Computed values

La₃BCCl₃ (space group P1̄, no. 2) by r2SCAN -> average partial charge on lanthanum by Bader partitioning 1.56 e, average partial charge on boron by Bader partitioning 0.02 e, average partial charge on carbon by Bader partitioning -2.25 e, average partial charge on chlorine by Bader partitioning -0.81 e
MnCoAl₁₂ intermetallic (space group Amm2, no. 38) by r2SCAN -> average partial charge on manganese by Bader partitioning -4.48 e
K₆OBr₃ (space group R3̄c, no. 167) by r2SCAN+rVV10 -> average partial charge on potassium by Bader partitioning 0.77 e, average partial charge on oxygen by Bader partitioning -1.51 e, average partial charge on bromine by Bader partitioning -0.88 e
magnesium cobalt manganese oxide (MgCoMn₃O₈) (space group Cm, no. 8) by r2SCAN+U -> average partial charge on magnesium by Bader partitioning 1.76 e, average partial charge on cobalt by Bader partitioning 1.41 e, average partial charge on manganese by Bader partitioning 1.99 e, average partial charge on oxygen by Bader partitioning -1.14 e
SrLa₂Co intermetallic (space group R3m, no. 160) by r2SCAN -> average partial charge on lanthanum by Bader partitioning 0.69 e, average partial charge on cobalt by Bader partitioning -1.58 e
C₁₆H₁₂FeO₂Se (space group P1̄, no. 2) by r2SCAN+rVV10 -> average partial charge on hydrogen by Bader partitioning 0.05 e
TiTa3S6 (space group P6322) by r2SCAN -> average partial charge on titanium by Bader partitioning 1.63 e, average partial charge on tantalum by Bader partitioning 1.63 e, average partial charge on sulfur by Bader partitioning -1.08 e
C₃₄H₂₀ (space group C2, no. 5) by r2SCAN+rVV10 -> average partial charge on carbon by Bader partitioning -0.04 e, average partial charge on hydrogen by Bader partitioning 0.07 e